Computed values

* Al1 Ru1 in Pm$\bar{3}$m, randomly distributed Cu_Ru substitutional defects, 11.8 per 100 lattice sites, or 24% of the Ru sites: DFT-PBEsol density of states at the Fermi level 0.40 states/(eV atom)
* CO adlayer on the Rh(111) surface, 1.01 nm² cell: rev-vdW-DF2 (remark: lies above a mixture of thinner and denser layers in rev-vdW-DF2) mean adsorption energy per adsorbate (negative if bound) (13.9 per nm²) -1.60 eV
* reaction Mo(C6H6)2* → Mo(cyclo[CCHCHCHCHCH])(C6H6)* + H* on Mo(110) precovered with 4.6 O per nm², 1.75 nm² cell: rev-vdW-DF2 (remark: this method missed its lab check on clean surfaces' barriers; any barrier to entering the layer is left out) energy of the transition state relative to the gas-phase reactant -1.15 eV
* monoclinic (P21/c) HfO2 with Y on 12.5% of the cation sites and compensating vacancies on 3.12% of the O sites, with the dopants clustered on neighbouring sites, stress-free, Hf28Y4O62 cell: DFT-r2SCAN mean static permittivity (at fixed strain) 17.2, lowest principal static permittivity (at fixed strain) 14.8, middle principal static permittivity (at fixed strain) 17.5, highest principal static permittivity (at fixed strain) 19.4
* elementary step BHOC(CF$_3$)(CHC(CF$_3$)(O))* → BH* + hfac* over Ir(111), hfac: hexafluoroacetylacetonate: rev-vdW-DF2 B-O distance in the transition state (breaking bond) 2.10 Å, magnitude of the transition state's imaginary frequency (rigid slab) 212 cm-1, net Bader charge on the adsorbate in the transition state -0.77 e, zero-point correction to the forward barrier -0.10 eV
* wurtzite AlN in P63mc, Cl on N's site, charge +1, spin 1/2, about Cs symmetry, nucleus: Al with 3 N at 1.85 to 1.87 Å, 1 Cl at 2.46 Å and 2 Al at 2.59 to 2.60 Å, with the most spin: DD-PBE0 on HSE06 geometries (remark: the isotropic part lacks core polarization) isotropic ²⁷Al hyperfine coupling a 282 MHz, axial ²⁷Al hyperfine coupling b (A∥ = a + 2b) 34.9 MHz
* CH$_3$C(CH$_2$)(CH$_3$)NH$_2$* → CH$_3$C(CH$_2$)CH$_3$* + NH$_2$* on Cu(111): harmonic transition-state theory on rev-vdW-DF2 (remark: this method missed its lab check on barriers) log10 of the forward rate constant in s⁻¹ (200 °C) 3.3, log10 of the forward rate constant in s⁻¹ (300 °C) 5.3, log10 of the forward rate constant in s⁻¹ (400 °C) 6.7, log10 of the backward rate constant in s⁻¹ (300 °C, per site at unit coverages) 3.9
* amorphous multicomponent oxide with In, Ga and Zn cations in a mole ratio of 10:1:1, In atom (neighbours O at 2.08, 2.19, 2.23, 2.27 and 2.34 Å; H at 1.84 Å; nearest metal In at 3.25 Å; 1.84 Å from the defect) at interstitial H (charge -1; as H on metal; nearest metals In at 1.8 Å, In at 2.1 Å, In at 2.8 Å, In at 2.8 Å and In at 2.8 Å): HSE06 ΔSCF on r2SCAN geometries (remark: not checked against measurements; a learned potential made the glass; usually not the lowest form at this charge; without the cell's charged background, about 0.2 eV higher per unit of positive charge) core-level In 3d binding-energy shift (relative to its element's mean in the defect-free film) -0.03 eV
* hydroxylated monoclinic ZrO2(001), with 7.5 bridging OH per nm², surface O atom (bonded to H and 2 Zr, and to Mo of the adsorbate; 0.1 Å above the adsorbate-free surface's top heavy atom) beside the adsorbed product of the step O-H* + MoO2Cl2 → O-MoO2Cl* + HCl, coverage 0.93 per nm²: r2SCAN ΔSCF on r2SCAN+rVV10 geometries (remark: its lab check passed, but had no case like this; the product may have lower forms) core-level O 1s binding energy (from the vacuum level of the adsorbate-free surface, calibrated to one measured line) 537.08 eV, core-level O 1s binding-energy shift (relative to the substrate's own line) 2.06 eV, initial-state part of the O 1s shift (relative to the substrate's own line) 1.02 eV, final-state (screening) part of the O 1s shift (relative to the substrate's own line) 1.04 eV
* Al3 N4 Y1 in Cm, W dopant on an Y site, an ordered alloy: r2SCAN with HSE06 band edges (remark: an unsure finite-size correction) zero phonon line (electron capture at charge +3) 2.05 eV, relaxation energy (electron capture at charge +3) 0.66 eV, mean phonon energy (electron capture at charge +3) 95 meV, lower bound on the Huang Rhys factor (electron capture at charge +3) 6.9, classical barrier to nonradiative capture (electron capture at charge +3) 0.72 eV, emission width at 300 K (electron capture at charge +3) 0.61 eV
* amorphous InGaZnO4 of low density (5.53 g/cm³), Ga atom (with a share of the trapped electrons; neighbours O at 1.88, 1.93 and 1.95 Å; nearest metal Zn at 2.55 Å; 1.63 Å from the defect) at an O vacancy (charge 0; the missing O was bonded to 1 In, 1 Ga and 2 Zn; nearest metals Ga at 1.6 Å, Zn at 1.8 Å, In at 2.2 Å, Zn at 2.6 Å and Ga at 3.5 Å): DFT-r2SCAN (remark: a learned potential made the glass) gain of s electrons in the atom's sphere (relative to the same atom without the defect) 0.10
* gaseous MoCl4(NEt2), name: tetrachloro(diethylamido)molybdenum: B2GP-PLYP-D3(BJ)//ωB97X-D3(BJ) (remark: not checked against measurements; spin-contaminated) anion vertical detachment energy 3.80 eV
* F adsorbed on a freestanding phosphorene monolayer: r2SCAN+rVV10 (remark: not checked against measurements) formation energy when neutral (from F2 gas) -2.11 eV
* amorphous Si$_3$N$_4$ surface with 4.3 NH$_2$ nm⁻² and 4.3 NH nm⁻², reaction N-H* + MoO2Br2 → N-MoO2Br* + HBr at a full inhibitor layer of acetylacetone (enol) (bound by Hacac + NH2* → C5H7O2* + NH3; 3.4 per nm²), less one molecule per cell,, 1.16 nm² cell, gas at 10 Pa: transition-state theory on r2SCAN+rVV10 (remark: not checked against measurements; from a constrained structure, not a true saddle; its edge-sharing tetrahedra may be unusually reactive; one patch of a glass that a learned potential made; the products lie above the transition state; the slab has a lower form; with estimated vibrations) Arrhenius activation energy of the reaction from the adsorbed state (400 °C) 1.11 eV, log10 of the prefactor of the reaction from the adsorbed state in s⁻¹ (400 °C) 13.2, log10 of the rate constant of the reaction from the adsorbed state in s⁻¹ (400 °C) 4.9, log10 of the reaction probability per collision (400 °C) -5.8
* Mo2 N1 in I4$_1$/amd, Ti diffusion via vacancies, on Mo's site, paired with a vacancy of Mo: PBEsol on r2SCAN geometries (remark: not checked against measurements; the host's order may not be its lowest; the perfect host can distort, which makes this less sure; a lower path may be missing; activation energies built on it missed their lab check) migration barrier (within the (001) plane) 2.66 eV, upper bound on the migration barrier (in all three dimensions) 2.73 eV, top of the highest hop in which the guest moves (above the lowest guest-vacancy pair) 2.25 eV
* the reaction CHNH2* → NH2* + CH* on Si-terminated C49-TiSi2(021) (axes a < c < b): harmonic transition-state theory on optB88-vdW//rev-vdW-DF2 (remark: the same calculation in rev-vdW-DF2 missed its lab check on barriers) log10 of the forward rate constant in s⁻¹ (200 °C) 2.4, log10 of the forward rate constant in s⁻¹ (300 °C) 4.3, log10 of the forward rate constant in s⁻¹ (400 °C) 5.7, log10 of the backward rate constant in s⁻¹ (300 °C, per site at unit coverages) -10.7
* alpha-quartz SiO$_2$, Re dopant on a Si site, net spin 1 μB at charge +2 and 2 μB at charge +1: DFT-HSE06 (remark: such energies were too low in their lab check) vertical emission energy if radiative (electron capture at charge +2) 4.96 eV, vertical photoionization energy (electron release from charge +1) 7.51 eV, vertical emission energy if radiative (hole capture at charge +1) 0.31 eV, vertical photoionization energy (hole release from charge +2) 2.86 eV
* gaseous InH(OEt), name: ethoxohydridoindium: ωB97X-D3(BJ) In-H distance (center to ligand) 1.757 Å, In-O distance 1.998 Å, H-In-O angle 112 degrees
* isolated system of two neutral lithium atoms, lowest electronic state found, classical scattering by the repulsive part of the potential, by centre-of-mass energy: scalar-relativistic LDA (remark: not checked against measurements) momentum-transfer cross section (at 100 eV) 0.597 Å², momentum-transfer cross section (at 300 eV) 0.210 Å², momentum-transfer cross section (at 1000 eV) 0.0489 Å²
* CuAu-ordered GaAlAs$_2$ in P$\bar{4}$m2, Ag interstitial defect, an ordered alloy: DD-RSH-CAM (remark: a lower state may be missing; this method missed its lab check) highest stable charge 1 e
* non-crystalline In-Ga oxide of metal composition In:Ga = 1:1, defect-free: LAK on r2SCAN geometries (remark: such values missed their lab check; a learned potential made the glass) mean size of the quadrupole coupling C_Q of ⁷¹Ga (highest of 4 quenched samples) 17.6 MHz, scatter (1σ) of the mean size of the quadrupole coupling C_Q of ⁷¹Ga (over 4 quenched samples) 1.0 MHz
* amorphous Al2O3 with 7.2 OH per nm², reaction O-H* + Mo(PhEt)2 → O-Mo(PhEt)(PhEt·H)* (Mo(PhEt)2 = bis(ethylbenzene)molybdenum) at a full inhibitor layer of ethanol (bound by EtOH + OH* → C2H5O* + H2O; 5.4 per nm²), 1.11 nm² cell: rev-vdW-DF2//r2SCAN+rVV10 (remark: not checked against measurements; a spectator ligand has slipped on or left its metal; one patch of a glass that a learned potential made; the slab has a lower form) reaction energy (from the separated reactants to the adsorbed products) 2.77 eV
* pristine NiSi(010) in the Pnma setting with b as the smallest lattice parameter, reacted SiMe3F (split into C3H9Si (on Si) and F (on Si)), coverage 0.89 per nm²: r2SCAN on r2SCAN+rVV10 geometries (remark: the thin slab distorts; the surface is metastable, as it has a lower form; other products may be lower) work function with the adsorbate 4.48 eV
* gas-phase reaction Mg(NEt2)2 + NH3 → Mg(NH2)(NEt2) + HNEt2: transition-state theory on PBE0-D3(BJ) (remark: not checked against measurements; the saddle lies below the separated products; the reactants first form a complex; the barrier from the reactants' complex may be much higher) log10 of the rate per molecule in s⁻¹ under 100 Pa of the co-reactant (300 °C) 6.8, log10 of the rate per molecule in s⁻¹ under 100 Pa of the co-reactant (400 °C) 6.1